Calculated properties

L10 CoPt in P4/mmm, #123 by PET-OMat-S (machine-learned potential) => total energy with respect to the CsCl structure type -165.1 meV/atom
iron platinum (FePt) in R-3m, #166 by revTPSS (remark: doubtful: it includes the strain energy of another functional's geometry) => total energy with respect to the CsCl structure type -58.35 meV/atom
YZn in Fm-3m by PET-OMAD-S (machine-learned potential) => total energy with respect to the CsCl structure type 309.2 meV/atom
thallium(I) iodide (TlI) in Cmcm, #63 by DFT (r2SCAN) (remark: doubtful: it includes the strain energy of another functional's geometry) => total energy with respect to the CsCl structure type -18.22 meV/atom
tetrataenite (FeNi) by LDA (VWN) (remark: doubtful: it includes the strain energy of another functional's geometry) => total energy with respect to the CsCl structure type -179.2 meV/atom
TiZn in R-3m, #166 by DFT (PBEsol) (remark: doubtful: it includes the strain energy of another functional's geometry) => total energy with respect to the CsCl structure type 163.6 meV/atom
B33 CuZr by RPBE (remark: doubtful: it includes the strain energy of another functional's geometry) => total energy with respect to the CsCl structure type -22.26 meV/atom
B19 TiPt in Pmma by PET-OMAD-S (machine-learned potential) => total energy with respect to the CsCl structure type -188.2 meV/atom
CoTi in R-3m by revPBE (remark: doubtful: it includes the strain energy of another functional's geometry) => total energy with respect to the CsCl structure type 322.0 meV/atom
TlBi in R-3m, #166 by PET-MAD-S 1.6 (machine-learned potential) => total energy with respect to the CsCl structure type -67.77 meV/atom